Formula  Symmetry  System  Theory  Result
Mg2Hf2SbAs  No. 63  -1% biaxial strain in the (001) plane  r2SCAN meta-GGA  cell parameter a 5.931 Å; unit-cell edge length b 14.28 Å; c 6.012 Å; crystal density 7.856 g/cm3; ⟨d_NN⟩ 2.793 Å; smallest first-neighbour distance of magnesium 2.742 Å
Pd3Au2Ga2  No. 12  -  vdW-DF2  N(E) within ~0.2 eV of E_F 0.376 states/eV per atom